Formula & Space group & System & Method & Remark & Result \\
\hline
N at the Σ5 (310)[001] symmetric tilt grain boundary of Ir (fcc) & - & 1.07 solute atoms per nm² & GGA-PBEsol & the same calculation in r2SCAN missed its lab check & impurity segregation energy at its preferred segregation site, relative to its preferred site in bulk iridium (negative if bound) -1.68 eV \\
amorphous In-Ga-Zn oxide (In:Ga:Zn = 2:1:2) & - & Ga atom (bonded to 5 O at 1.90 to 1.95 Å), defect-free, quenched sample 3 & r2SCAN with semicore states & such values missed their lab check; a learned potential made the glass & ⁷¹Ga QCC (C_Q) 20.9 MHz \\
bare (110)-oriented Mo & - & band of the Hf-Cl stretch of Cl bonded to Hf (one mode per cell) at the reacting site after the step HfCl4 → HfCl3* + Cl*, 1.1 nm² cell & GGA-PBEsol & the product may have lower forms & mean bond length ⟨r⟩ of the stretching bonds 2.328 angstrom \\
bare (110) face of tungsten & - & reaction Mo(CO)6 → Mo(CO)5* + CO* at a full inhibitor layer of 1-hexyne (bound by BuCCH → C6H9* + ½ H2; 5.4 per nm²), less one molecule per cell,, 1.48 nm² cell, gas at 10 Pa & transition-state theory on optB88-vdW//r2SCAN+rVV10 & not checked against measurements; a structure isn't fully relaxed; an upper limit; from a constrained structure, not a true saddle; other bonds change too; the top may be a constrained point on the way into the layer; the true top may be higher; with estimated vibrations & log10 of the reactive uptake coefficient at 250 °C -23.8 \\
polar orthorhombic (Pca21) HfO$_2$ with La on 3.12% of the cation sites and Ta on 3.12% of the cation sites & - & stress-free, one quasi-random Hf30LaTaO64 cell, uniform polarization reversal with oxygen crossing the cation planes, through Pbcm & HSE06 on r2SCAN+rVV10 geometries & - & theoretical band gap (at the transition state) 5.33 eV \\
unsupported 4-cation-layer (001) slab cleaved from ferroelectric o-Hf$_{0.5}$Zr$_{0.5}$O$_2$ (Pca21) & - & polar axis c, Hf and Zr in alternate planes, with 2 H2O taken up on each face and 1 × (H⁺ taken off on the positive face and H⁺ added on the negative face) per 26 Å² cell & r2SCAN+rVV10 & not checked against measurements & ratio of mid-film to bulk polar displacement along the bulk polar direction 107 %; modulus of the in-plane polar displacement u$_{IP}$ (cations relative to anions, slab centre) 0.007 angstrom; polar shift of the cation sublattice against the anion sublattice at the slab center, toward the positive face 0.309 angstrom \\
amorphous InGaZnO$_4$ generated with a cooling rate of 270 K/ps & - & Ga atom (neighbours O at 1.81, 1.87 and 1.92 Å; H at 1.62 Å; nearest metal Zn at 2.68 Å; 1.62 Å from the defect) at an O vacancy holding one H (charge -1; as H on metal; the missing O was bonded to 1 In, 1 Ga and 2 Zn; nearest metals Zn at 1.7 Å, Zn at 1.8 Å, Ga at 1.8 Å, In at 2.6 Å and Zn at 3.3 Å) & r2SCAN ΔSCF & not checked against measurements; a learned potential made the glass; it may ionize in a larger cell; metals trap two of the electrons, and in HSE06 such forms are almost never as stable as charge +1; without the cell's charged background, about 0.2 eV higher per unit of positive charge & Ga 2p core-level binding energy shift relative to the Ga average in the defect-free film -0.23 eV \\
N on O's site in amorphous In-Zn oxide (In:Zn = 1:3) & - & at an O site originally bonded to Zn at 1.99 Å, Zn at 2.02 Å, In at 2.13 Å, In at 2.30 Å & HSE06 (relaxed in HSE06) & a learned potential made the glass; not checked against measurements, and a related check on crystals missed; one site in one model & effective correlation energy U -0.03 eV \\
zinc-blende gallium arsenide & - & vacant arsenic site (Va$_\text{As}$), net spin 0 μB at charge +1 and 1 μB at charge 0 & HISS & one charge is never the lowest (negative U); such barriers missed their lab check, and real ones can be far lower & Marcus barrier for electron capture in charge state +1 0.01 eV; ΔE$_b$ for h⁺ capture (Marcus), initial charge state 0 0.26 eV \\
gas-phase reaction Ga(C$_2$H$_5$)$_3$ + HCOOH → Ga(C$_2$H$_5$)$_2$(HCOO) + C$_2$H$_6$ & - & - & r2SCAN-D4//ωB97X-D3(BJ) & - & ΔH$_r$(T = 298 K) -172.8 kJ/mol \\
monoclinic hafnium oxide & P2$_1$/c & molybdenum substitutional on hafnium (Mo$_\text{Hf}$), charge +1, spin 1/2, about C1 symmetry, nucleus: Hf with 7 O at 2.04 to 2.23 Å, 3.41 Å from the atom with the most spin & HSE & hardly checked against measurements for such a metal; the isotropic part lacks core polarization & ¹⁷⁷Hf isotropic hyperfine parameter a$_{iso}$ 23.5 MHz; b(¹⁷⁷Hf) in A∥ = a + 2b 1.14 MHz \\
GeOF → GeO + F (gas phase) & - & - & B2GP-PLYP-D3(BJ)//ωB97X-D3(BJ) & not checked against measurements & bond cleavage energy at 0 K 2.29 eV \\
osmium monosilicide & Pm-3m & chlorine interstitial (Cl$_\text{i}$) & RPBE + defect scattering theory & not checked against measurements; may not be converged with the cell's size; spin-orbit coupling would change it & residual resistivity per atomic percent in the dilute limit 17.6 μΩ cm per at.% \\
amorphous multicomponent oxide with In, Ga and Zn cations in a mole ratio of 3:1:1 & - & O atom (neighbours Zn at 1.95 Å (which has 4 O), Zn at 1.96 Å (4 O), Zn at 2.05 Å (4 O), In at 2.23 Å (6 O); 2.9 Å from the defect) at an O vacancy (charge +2; the missing O was bonded to 2 In and 2 Zn; nearest metals In at 2.0 Å, Zn at 2.3 Å, Zn at 2.3 Å, In at 3.0 Å and Zn at 3.4 Å) & LAK with a full core hole on r2SCAN geometries & such values missed their lab check; a learned potential made the glass; includes a lasting rearrangement of the glass & ΔE$_{onset}$ (O K-edge XAS, relative to the same atom without the defect) 0.24 eV; shift in the center of gravity of the O K-edge absorption relative to the same atom without the defect 0.12 eV \\
FE PbTiO$_3$ (tetragonal, P4mm, (001) orientation) between the Co-terminated faces of two CoAl(001) electrodes shorted together & - & 17 cation planes thick, ending in PbO, CsCl-type CoAl strained to fit the film, abrupt single-domain model & r2SCAN+rVV10 & not checked against measurements; carriers spilled into the film in r2SCAN+rVV10, so barriers and fields reflect a pinned band edge, not the interface & out-of-plane polarization at the film center normalized to the bulk value 90 % \\
CH$_2$CHCH* → C$_2$H$_2$* + CH$_2$* on Si-terminated IrSi(011) (b < a < c) & - & - & rev-vdW-DF2 & not checked against measurements & reaction energy for separately adsorbed reactants and products 0.60 eV \\
isolated Al adatom on Cl-passivated Si(111) with one Cl per top-layer Si atom & - & - & transition-state theory on r2SCAN+rVV10 & this method missed its lab check on barriers; may depend on the cell and k-mesh; only a scale, as the barrier is under 3 kT & hopping rate per path in the easiest direction at 400 °C 2.3e+11 s⁻¹ \\
antipolar Pbca polymorph of ZrO$_2$ containing 6.25% aluminum in its cation sublattice and 3.12% fluorine in its anion sublattice & - & stress-free, one quasi-random Zr30Al2O62F2 cell & HSE06 on r2SCAN+rVV10 geometries & not checked against measurements & shift of the highest occupied level from its position in the polar Pca2_1 phase, using anion alignment 0.08 eV; CBM position referenced to the CBM of the polar Pca21 phase, using anion alignment -0.20 eV \\
ruthenium & P6$_3$/mmc & titanium on the ruthenium sublattice at the γ$_{us}$ configuration for (0001) slip by 1/3[1-100] & r²SCAN & not checked against measurements & E$_{seg}$ at the site nearest the fault plane, negative for binding -0.365 eV; Δγ per 1% of sites (dilute random solution estimate) -17.2 mJ/m² \\
AlN(10-10), with one OH on each top Al and one H on each top N & - & surface O atom (bonded to H and Al; accepting an H bond from N; level with the surface's top heavy atom; one of 6 alike) & HSE06 ΔSCF on r2SCAN+rVV10 geometries & its lab check passed, but had no case like this; the surface is metastable, as it has a lower form & O 1s XPS binding energy on the vacuum scale with single-line experimental calibration 536.41 eV \\
homonuclear pair of neutral scandium atoms in isolation & - & lowest electronic state found, relative to the separate atoms & scalar-relativistic r2SCAN & not checked against measurements & interaction energy ΔE$_{int}$ at 1.8 Å 0.937 eV; interaction energy ΔE$_{int}$ at 2 Å -0.422 eV; interaction energy ΔE$_{int}$ at 2.2 Å -0.945 eV \\
the reaction Al(CH3)3Br* → Al(CH3)3* + Br* on Al/Sc-terminated Al3Sc(111) & - & - & harmonic transition-state theory on r2SCAN+rVV10//rev-vdW-DF2 & the same calculation in rev-vdW-DF2 missed its lab check on barriers & log10 of the backward rate constant in site⁻¹ s⁻¹ at 300 °C and unit coverages 8.6 \\
tetragonal dichromium boride & - & r2SCAN structure & GGA-PBEsol & the lattice has imaginary phonons at 295 K in one or more functionals & average carrier speed at the Fermi level 3.01 ×10⁵ m/s \\
single water molecule incorporated molecularly or as two hydroxyl groups in amorphous indium gallium zinc oxide (In:Ga:Zn = 4:2:3) & - & at a site beside a void where it rests at charge 0 as two hydroxyls, with O bonded to Zn at 1.93 Å, Ga at 1.96 Å, and O bonded to Ga at 1.92 Å, Zn at 1.97 Å, In at 2.44 Å & r²SCAN & a learned potential made the glass; not checked against measurements, and a related check on crystals missed; one site in one model & total energy of the two-hydroxyl configuration minus that of the molecular configuration -0.79 eV \\
Al2/4H-SiC(0001):H (one H on each top-layer Si) & - & unreacted with the surface & GGA-PBEsol & the same calculation in r2SCAN+rVV10 missed its lab check & energy of the heaped or upright form less the flat-lying form 0.28 eV \\
gaseous GaH2F & - & name: fluorodihydridogallium & ωB97M-V without VV10//ωB97X-D3(BJ) & - & permanent dipole moment 2.37 D \\
F-43m GaAs with [S_As] = 1.4×10²¹ cm⁻³ (6.25% of As sites) & - & periodic array of neutral dopants, at the undoped r2SCAN lattice, no spin-orbit coupling & TASK on r2SCAN geometries & the same calculation in HSE06 missed its lab check; the sampled k-points may miss some valleys & electron optical effective mass 0.252 m₀; intraband plasma frequency 2.74 eV \\
antipolar orthorhombic (Pbca) Hf0.5Zr0.5O2 with Ga on 6.25% of the cation sites and compensating vacancies on 1.56% of the O sites & - & clamped to the polar phase's (001) plane at +1% biaxial strain, in its own lowest orientation, one quasi-random Hf15Zr15Ga2O63 cell & LDA & not checked against measurements & shortest lattice parameter of the pseudocubic cell 4.923 angstrom; b$_{pc}$ (a$_{pc}$ ≤ b$_{pc}$ ≤ c$_{pc}$) 5.035 angstrom; pseudocubic long-axis length 5.237 angstrom \\
gas-phase reaction SiH2Br2 + H2O → SiHBr2(OH) + H2 & - & - & CCSD(T)//PBE0-D3(BJ) & - & 298 K reaction enthalpy -95.7 kJ/mol \\
gas-phase reaction cyclo[C(CCH)CHCHCHCHCH] → cyclo[C(CCH)CHCCHCHCH] + H & - & - & a collision-limit estimate on CCSD(T)//PBE0-D3(BJ) with Lindemann falloff & not checked against measurements & upper bound on the rate constant as log10(k/s⁻¹), 300 °C, 100 Pa N$_2$ -25.7 \\
the gas-phase reaction NH3 + cyclo[NHSiH2NHSiH2] → NH2SiH2NHSiH2NH2 & - & second reactant: a molecular model of a silazane ring of two Si; surface modeled: silicon nitride & ωB97X-D3(BJ) & a structure keeps a stray imaginary mode & separation between the Si and N atoms of the second reactant's reacting bond 1.73 angstrom; MBO(Si–N) for the reacting bond in the second reactant 1.05; second reactant's Hirshfeld charge on the reaction-site silicon atom 0.42 e \\
gas-phase dissociative ionization e⁻ + SnH2(OMe2) → SnH2⁺ (as loosely held pieces) + Me2O + 2 e⁻ & - & - & B2GP-PLYP-D3(BJ)//ωB97X-D3(BJ) & not checked against measurements & thermochemical onset at 0 K 8.30 eV \\